Computed values

Q: What does r²SCAN+rVV10//rev-vdW-DF2 give for the dissociation of adsorbed CH3C(CH3)O into adsorbed CH3C(CH2)O and H on Ru(0001) (remark: the same calculation in rev-vdW-DF2 missed its lab check)?
A: The forward barrier E_a,fwd, referenced to the adsorbed reactant is 0.25 eV and the apparent activation energy relative to the gas-phase reactant is -1.06 eV.

Task: estimate the r²SCAN + transition-state theory with r²SCAN vibrations result for the Al vacancy on Al-terminated L12 Al3Zr(110) (most stable termination, unreconstructed) (remark: this method missed its lab check on pure metals' adatoms).
Answer: log10 of the in-plane defect diffusivity perpendicular to [001] in cm²/s at 300 °C -11.9, log10 of the mass-transfer surface diffusivity δ_s·D_s in cm^3/s across [001] at 100 °C, stoichiometric composition -30.5, log10 of the mass-transfer surface diffusivity δ_s·D_s in cm^3/s across [001] at 300 °C, stoichiometric composition -23.3 and log10 of the mass-transfer surface diffusivity δ_s·D_s in cm^3/s across [001] at 400 °C, stoichiometric composition -21.4

Task: estimate the HSE06 hybrid DFT result for copper on the aluminum site (CuAl) in α-alumina (charge 0, spin 1, about C3 symmetry, nucleus: O with 4 Al at 1.86 to 1.97 Å, 4.66 Å from the atom with the most spin, mean of 3 alike).
Answer: ¹⁷O isotropic hyperfine coupling constant -1.04 MHz, anisotropic part b of the ¹⁷O hyperfine interaction (A∥ = a_iso + 2b) -0.79 MHz, e²qQ/h for ¹⁷O 2.37 MHz, nuclear quadrupole coupling asymmetry η 0.51, site spin magnetisation (Voronoi-cell integration) 0.008 electrons and site-projected net spin of p character (PAW sphere) 0.007 electrons

Task: estimate the ωB97M-V//r²SCAN+rVV10 result for the reaction Sn* + 4 F* + PMe3(g) → Sn vacancy + SnF4(PMe3)(g) at a top Sn atom (originally bonded to 6 F) on SnF4(001) (1.65 nm² cell) (remark: not checked against measurements).
Answer: overall ΔE per removed atom 2.88 eV

Q: What does ωB97M-V/SMD//B3LYP-D4 with no outer waters and a literature proton hydration energy give for the aqueous half-reaction [Fe(NH3)(H2O)5]³⁺ + e⁻ ⇌ [Fe(NH3)(H2O)5]²⁺ (remark: this method missed its lab check; the method's mean absolute error on like measurements is 0.49 V)?
A: The standard redox potential (vs. SHE) is 1.81 V.

Task: estimate the B2GP-PLYP-D3(BJ)//ωB97X-D3(BJ) result for the gas-phase ion-pair formation e⁻ + SiMe(NEt2) → SiMe⁻ + NEt2⁺ (rearranged) + e⁻ (remark: not checked against measurements).
Answer: 0 K thermochemical threshold energy 8.30 eV

Task: estimate the transition-state theory on rev-vdW-DF2//r²SCAN+rVV10 result for the reaction HfCl4 → HfCl4* (between the inhibitors) at a full inhibitor layer of bis(dimethylamino)dimethylsilane (bound by SiMe2(NMe2)2 → SiC4H12N* + C2H6N*; 1.3 per nm²) on bare TiSi2 (C54) (001) (in-plane cell area 1.57 nm², pressure of the gas 10 Pa) (remark: not checked against measurements; from a constrained structure, not a true saddle; the slab has a lower form; the top may be a constrained point on the way into the layer; with estimated vibrations).
Answer: common logarithm of the net per-site reaction rate in s⁻¹ at 150 °C, competition from other reactions ignored 0.1, common logarithm of the net per-site reaction rate in s⁻¹ at 250 °C, competition from other reactions ignored 0.0 and common logarithm of the net per-site reaction rate in s⁻¹ at 350 °C, competition from other reactions ignored 0.0

Task: estimate the HSE06-D3(BJ)//r²SCAN+rVV10 result for the reaction Mo(cht)(CO)3 → Mo(cht)(CO)2* + CO (Mo(cht)(CO)3 = tricarbonyl(cycloheptatriene)molybdenum) at a full inhibitor layer of acetylacetone (enol) (bound by Hacac + NH2* → C5H7O2* + NH3; 3.4 per nm²), less one molecule per cell, on amorphous Si3N4 film surface with NH2 and NH site densities of 4.3 and 4.3 nm⁻², respectively (surface cell area 1.16 nm²) (remark: not checked against measurements; from a constrained structure, not a true saddle; its edge-sharing tetrahedra may be unusually reactive; one patch of a glass that a learned potential made; the slab has a lower form).
Answer: apparent activation energy relative to the separated reactants 2.39 eV, activation barrier from the adsorbed state 3.10 eV and E_TS(inhibited) − E_TS(uninhibited), each at its best site 1.90 eV